Computed values

| Compound | Space group | System | Theory | Result |
|---|---|---|---|---|
| MoSi<sub>7</sub>C<sub>8</sub> | P3m1 | Ge<sub>Si</sub> center (site 3 of 7), dopant: Ge, 14.3% | HSE03 | density of electronic states g(E) within roughly 0.4 eV on either side of the Fermi level 0.090 states/eV per atom |
| D024 TiPt<sub>3</sub> | P6<sub>3</sub>/mmc | Cu<sub>Pt</sub> center (site 2 of 2), substitution level 1/24 | r²SCAN | density of electronic states g(E) within roughly 0.4 eV on either side of the Fermi level 0.513 states/eV per atom |
| ordered PtS<sub>0.5</sub>Se<sub>0.75</sub>Te<sub>0.75</sub> | Pm | I<sub>Te</sub> center (site 2 of 3), dopant: I, 8.33% | r2SCAN+D3(BJ) | density of electronic states g(E) within roughly 0.4 eV on either side of the Fermi level 0.286 states/eV per atom |
| FeCr<sub>2</sub>O<sub>4</sub> | Cmcm | - | GGA-PBEsol | density of electronic states g(E) within roughly 0.4 eV on either side of the Fermi level 0.451 states/eV per atom; maximum local spin moment 3.343 μ_B |